DFT results

formula  symmetry  system  functional  result
AuF2  Cmce  -  vdW-DF2  electronic density of states near the Fermi level (within about 0.2 eV) 0.621 states/eV per atom
Sr2RhAl  R3m  -  DFT-PBEsol  electronic density of states near the Fermi level (within about 0.2 eV) 0.706 states/eV per atom; mean magnitude of the group velocity on the Fermi surface 3.761 10⁵ m/s; polycrystalline shear modulus in the Voigt-Reuss-Hill approximation 8.47 GPa; aggregate Young's modulus Y (VRH) 23.01 GPa; second-order elastic constant C11 59.31 GPa; second-order elastic constant C12 38.81 GPa
LaAuSTe  R-3m  -  DFT (LDA)  electronic density of states near the Fermi level (within about 0.2 eV) 0.029 states/eV per atom
Ti2RhPtSi2  P-6m2  on the lattice of Ti2RhPtGa2  DFT-r2SCAN  electronic density of states near the Fermi level (within about 0.2 eV) 0.594 states/eV per atom